optB88-vdW gives ScB3N4 (No. 44) a computed band-gap energy of 0.00 eV.

PBEsol gives Cs2SnAs2 (Ibam) a computed band-gap energy of 0.85 eV.

GW (G0W0@PBE) predicts that half-Heusler HfNiSi ((001) biaxial strain, ε = -1.5%) has a computed band-gap energy of 1.22 eV.

r2SCAN+rVV10 gives MoFe2Al (Fm-3m) a computed band-gap energy of 0.00 eV.

PBE0 predicts that ScInO3 (R3c) has a computed band-gap energy of 4.92 eV.

As measured, RuS2 (Pa-3) has a band gap of 1.3 eV (pyrite, indirect, approximate, optical absorption). PBEsol predicts that laurite (ruthenium(IV) sulfide) has a computed band-gap energy of 0.49 eV.

B3LYP gives ZnAl2SnO6 (No. 164) (+2% (0001) biaxial strain, out-of-plane dimension fixed) a computed band-gap energy of 0.33 eV.

PBEsol gives HgZnSn2O6 (No. 146) a computed band-gap energy of 0.53 eV.